Within rev-vdW-DF2, the band of the Ga-O stretch of O bonded to Ga and Si (one mode per cell) at the reacting site after the step O-Si(SiCl3)Cl2* + H2O → O-Si(SiCl3)Cl(OH)* + HCl (earlier: Si2Cl6 binds at O-H and loses Cl as HCl; SiCl3 = trichlorosilyl) on amorphous InGaZnO4 with 6.9 OH per nm² (1.2 nm² cell) (remark: such values missed their lab check in r2SCAN+rVV10; one small patch, and a learned potential made the glass; the product may have lower forms) is found to have a band position (harmonic approximation) of 552 cm⁻¹.
CHC(O)CCHO* + O* -> CC(O)CCHO* + OH* on Ir (100) was studied in harmonic transition-state theory on rev-vdW-DF2 (remark: this method missed its lab check on barriers), where its log10 of the reverse rate coefficient in s⁻¹ per surface site at 300 °C, for unit coverages of the reacting species equals 10.1.
Within PBEsol ΔSCF on r²SCAN+rVV10 geometries, an N atom (in a molecule with no bond to the surface; bonded to 2 H and N; accepting an H bond from O) of intact adsorbed MeNHNH2 on α-cristobalite SiO2(101) with 4.9 single silanols per nm² (coverage 0.61 per nm²) (remark: not checked against measurements) is found to have a core-level N 1s binding-energy shift (relative to N bonded to 2 H and N in gaseous MeNHNH2) of 0.74 eV.
a substrate-free ZrO₂ film 6 cation layers thick, cut parallel to the (001) plane of the antipolar Pbca crystal (indexed on a 10.1 × 5.3 × 5.1 Å cell, bare, doped with 1 Ti for Zr per 53 Å² cell, dopants in the second cation layer) was studied in r²SCAN+rVV10 (remark: not checked against measurements; includes a lasting rearrangement of the host), where its dopant-induced mean bond-vector change of cation layer 1 (layers counted from the face near the dopants) equals 0.37 Å, its dopant-induced mean bond-vector change of cation layer 2 (layers counted from the face near the dopants) equals 0.34 Å, its dopant-induced mean bond-vector change of cation layer 3 (layers counted from the face near the dopants) equals 0.16 Å, its dopant-induced mean bond-vector change of cation layer 4 (layers counted from the face near the dopants) equals 0.03 Å, its dopant-induced mean bond-vector change of cation layer 5 (layers counted from the face near the dopants) equals 0.01 Å and its dopant-induced mean bond-vector change of cation layer 6 (layers counted from the face near the dopants) equals 0.01 Å.
Within r²SCAN on HSE06 geometries, Ta incorporated on the Zr sublattice paired with Cl incorporated on the O sublattice in monoclinic ZrO₂ (space group P2₁/c) (charge +1, spin 1/2, on the O site with 3 Zr at a mean 2.09 Å, about C1 symmetry) is found to have a sum of Cl atomic spin populations of 0.03 electrons, a sum of O atomic spin populations of 0.25 electrons, a sum of Ta atomic spin populations of 0.58 electrons and a sum of Zr atomic spin populations of 0.14 electrons.
the C-for-Si substitution in the near-interface region of the SiO₂/4H-SiC(11-20) stack (0.6 Å into the amorphous SiO2 from interface 2, at a site bonded to 1 C + 3 O) was studied in TASK (remark: one site in one model; shallow levels aren't counted; involves a charge that breaks a bond of the interface's own; its depth differs with its charge), where its thermodynamically stable charge state with EF at the 4H-SiC valence band maximum equals 2 e and its most stable charge state when EF lies at the CBM of 4H-SiC equals -2 e.
Within r²SCAN+rVV10, a surface O atom (bonded to 3 Al; 2.5 Å below the adsorbate-free surface's top heavy atom; one of 2 alike) beside intact adsorbed acetic acid on hydroxylated (1-102) surface of α-Al₂O₃ with OH coverages of 4.1 nm⁻² (terminal) and 4.1 nm⁻² (bridging) (coverage 0.82 per nm²) (remark: a bond of the surface opens) is found to have a shortest O–Al bond length of 1.77 Å and a longest O–Al bond length of 1.81 Å.
Zn incorporated on the Ga sublattice paired with Zn incorporated on the Ga sublattice in wurtzite GaN (in its lowest form at each charge) was studied in DD-r²SCAN (remark: not checked against measurements), where its P_min (q = 0), lowest principal value of the elastic dipole tensor Pij (P > 0 for expansion) equals 1.5 eV, its intermediate principal elastic dipole component, charge 0 (sign convention: positive = expansive) equals 2.1 eV and its highest principal component of the elastic dipole tensor, P_max (charge state 0, positive for expansion of the host) equals 8.7 eV.
A C atom (in C8H19O3Ti; bonded to O and 3 C; one of 2 alike) of the adsorbed product of the step O-Ti(OtBu)3* + H2O → O-Ti(OH)(OtBu)2* + tBuOH (earlier: Ti(OtBu)4 binds at O-H and loses OtBu as tBuOH) on hydroxylated anatase TiO₂(001) surface (4.7 terminal OH/nm²) (coverage 0.78 per nm²) was studied in r²SCAN on r²SCAN+rVV10 geometries (remark: the real surface's full reconstruction is left out; the product may have lower forms), where its net Bader charge of the carbon atom in the ground state equals 0.52 e, its Bader charge of C with the core hole (hole charge included) equals -0.54 e and its change in adsorbate Bader electron population from the ground state to the core-hole state (overestimates electron transfer) equals 0.16.
Within rev-vdW-DF2, the band of the bend of CH bonded to two C and Mo (the lower in wavenumber of 2 such; one mode per cell) at the reacting site before the step C5H5* + H* → CpH (earlier: CpH dissociates at a bond to H) on bare Mo(110) surface (1.1 nm² cell) (remark: not checked against measurements) is found to have an out-of-plane IR intensity per cell of 6.7 km/mol.
Within r²SCAN, a Zn atom (neighbours O at 1.96, 2.04, 2.10 and 2.30 Å; H at 1.68 Å; nearest metal Zn at 2.67 Å; 1.68 Å from the defect) at interstitial H (charge -1; as H on metal; nearest metals Zn at 1.7 Å, Zn at 1.8 Å, Zn at 2.8 Å, Zn at 3.3 Å and Zn at 3.4 Å) in amorphous Ga-Zn oxide (Ga:Zn = 1:5) (remark: not checked against measurements; a learned potential made the glass; usually not the lowest form at this charge; without the cell's charged background, about 0.2 eV higher per unit of positive charge; with the core hole its sign may differ) is found to have a Zn 1s binding energy shift in the initial-state approximation, relative to the Zn mean in the pristine film of -0.09 eV and an initial-state Zn 1s core-level binding energy shift relative to the same atom in the defect-free structure of -0.13 eV.
An O atom (bonded to 3 In and 1 Zn at 1.98 to 2.22 Å) in amorphous oxide of In and Zn in the atomic ratio 2:1 (defect-free, quenched sample 8) was studied in HSE06 on r²SCAN geometries (remark: such values missed their lab check; a learned potential made the glass), where its nuclear quadrupole coupling constant C_Q of ¹⁷O equals -2.09 MHz.
the Si-O bond-breaking step in the wet etch of Si(CH₃)₂(OH)-OSi(OH)₃ (low-k organosilicate glass cluster model) by aqueous F⁻ with NH₄⁺ (3 further explicit waters, etchant at 1 mol/L, its parts already together, associative path) was studied in r²SCAN-D4/SMD//B3LYP-D4 (remark: this method missed its lab check), where its activation free energy at 25 °C (largest rise from the reactants or any earlier minimum) equals 69.7 kJ/mol and its lg(k/s⁻¹) per bond from Eyring theory at 25 °C and c(preassociated etchant) = 1 mol/L equals 0.6.
Within r²SCAN, a free-standing 1.75 nm thick (112) film of NbP (space group I4₁md) (16 atomic layers, unlike faces with the top one Nb-terminated, 300 K, current along [1-10], by projection on atomic spheres) (remark: magnetic here, unlike the bulk, perhaps spuriously; functionals differ widely on its moments) is found to have a fraction of the ballistic conductance carried by layer 7 from the top (Nb) of 6.7 %, a fraction of the ballistic conductance carried by layer 8 from the top (P) of 0.4 %, a fraction of the ballistic conductance carried by layer 9 from the top (Nb) of 6.4 %, a fraction of the ballistic conductance carried by layer 10 from the top (P) of 0.4 %, a fraction of the ballistic conductance carried by layer 11 from the top (Nb) of 7.0 % and a fraction of the ballistic conductance carried by layer 12 from the top (P) of 0.4 %.
Within LAK on r²SCAN geometries, an In atom (bonded to 5 O; to 6 O without the defect; 2.44 Å from the defect) at an O vacancy (charge +2; the missing O was bonded to 2 In and 2 Zn; nearest metals In at 2.4 Å, In at 2.4 Å, Zn at 2.6 Å, Zn at 3.4 Å and Zn at 3.5 Å) in non-crystalline In–Ga–Zn oxide with [In]:[Ga]:[Zn] = 2:1:3 (remark: such values missed their lab check, which had only other elements; a learned potential made the glass) is found to have a ¹¹⁵In nuclear quadrupole coupling constant (C_Q) of 234 MHz.
Within HSE, Sn incorporated on the Al sublattice in ordered Ga₀.₂₅Al₀.₇₅P (space group P-43m) (an ordered alloy) (remark: this method missed its lab check) is found to have a most positive stable charge state of 1 e and a lowest thermodynamically stable charge state of 0.00 e.
A surface O atom (bonded to 3 Y, and to Al of the adsorbate; 0.3 Å below the adsorbate-free surface's top heavy atom) beside the adsorbed product of the step O-H* + AlMe3 → O-AlMe2* + CH4 on hydroxylated bixbyite Y2O3(111), with 3.1 bridging OH per nm² (coverage 0.52 per nm²) was studied in r²SCAN on r²SCAN+rVV10 geometries (remark: the product may have lower forms), where its net Bader charge of the oxygen atom in the ground state equals -1.56 e and its Bader charge of O with the core hole (hole charge included) equals -0.91 e.
Within G0W0@ωB97X-D3(BJ)//ωB97X-D3(BJ), gaseous Sb(NCO)3 (name: tris(isocyanato)antimony) (remark: not checked against measurements) is found to have a binding energy of the occupied level numbered 2 from the HOMO, degenerate sets counted once of 11.4 eV, a binding energy of the occupied level numbered 3 from the HOMO, degenerate sets counted once of 11.8 eV, a binding energy of the occupied level numbered 4 from the HOMO, degenerate sets counted once of 12.3 eV, a binding energy of the occupied level numbered 5 from the HOMO, degenerate sets counted once of 13.2 eV, a binding energy of the occupied level numbered 6 from the HOMO, degenerate sets counted once of 16.1 eV and a binding energy of the occupied level numbered 7 from the HOMO, degenerate sets counted once of 16.4 eV.
A Ga atom (bonded to 4 O; to 5 O without the defect; 3.43 Å from the defect) at an O vacancy (charge +2; the missing O was bonded to 1 In and 2 Ga; nearest metals Ga at 2.4 Å, Ga at 2.6 Å, In at 2.6 Å, In at 3.0 Å and Ga at 3.1 Å) in amorphous oxide of In and Ga in the atomic ratio 1:5 was studied in r²SCAN (remark: such values missed their lab check; a learned potential made the glass; includes a lasting rearrangement of the glass), where its ⁷¹Ga quadrupolar coupling constant C_Q equals -9.2 MHz and its electric-field-gradient (EFG) asymmetry η equals 0.20.
Al on Zr's site next to Si on Hf's site in HfZrO4 (space group Pc) (polar orthorhombic phase, Hf and Zr in alternate (001) planes, charge 0, spin 1/2, about C1 symmetry, nucleus: Si with 6 O at 1.74 to 1.86 Å, part of the defect, 1.79 Å from the atom with the most spin) was studied in DD-PBE0 on HSE06 geometries (remark: a lower, rearranged state exists), where its site spin magnetisation (Voronoi-cell integration) equals -0.013 electrons.
Within PBEsol (partly with r²SCAN force constants) + T-matrix and Boltzmann transport, a vacancy on Zn's site in ZnTe (space group F-43m) (charge -2, no free-carrier scattering, 1e20 defects/cm³, 300 K, relaxation-time approximation) (remark: the same calculation in r2SCAN missed its lab check on dopants that give free carriers; the defect's scattering is probably a little low; a lower structure may have been missed; this charge state may not be the stable one) is found to have a frequency below which phonons contribute 50% of κL of 0.84 THz and a mean free path below which phonons carry 50% of the heat of 330 nm.
Ni (space group Fm-3m) (in tension along [100], other stresses relaxed) was studied in RPBE (remark: past the first instability in PBEsol), where its σ_true (tension, ε = 15%) equals 22.4 GPa, its σ_true (tension, ε = 17.5%) equals 24.8 GPa, its σ_true (tension, ε = 20%) equals 26.9 GPa, its σ_true (tension, ε = 22.5%) equals 28.6 GPa, its σ_true (tension, ε = 25%) equals 30.0 GPa and its σ_true (tension, ε = 27.5%) equals 31.1 GPa.
oxygen-vacancy–nitrogen complex near the interface of an amorphous HfO₂ film on amorphous In₂O₃ (6.5 Å into the amorphous In2O3 from interface 1) was studied in TASK (remark: one site in one model; shallow levels aren't counted; the defect moves or rebonds away from this site; includes a wider rearrangement of the stack; a more oxidized form may be more stable; its depth differs with its charge), where its stable charge state at the a-In₂O₃ VBM equals 5 e and its equilibrium charge state at EF = EC in a-In₂O₃ equals 4 e.
Within r²SCAN, a Ga atom (bonded to 4 O; 3.59 Å from the defect) (the lower in coupling of 2 such) at an O vacancy holding two H (charge 0; as two H on metals; the missing O was bonded to 1 In, 1 Ga and 2 Zn; nearest metals In at 2.1 Å, Zn at 2.1 Å, Zn at 2.1 Å, Ga at 2.5 Å and Zn at 3.4 Å) in non-crystalline In–Ga–Zn oxide with [In]:[Ga]:[Zn] = 1:1:2 (remark: such values missed their lab check; a learned potential made the glass) is found to have a ⁷¹Ga quadrupolar coupling constant C_Q of -11.0 MHz and an electric-field-gradient (EFG) asymmetry η of 0.50.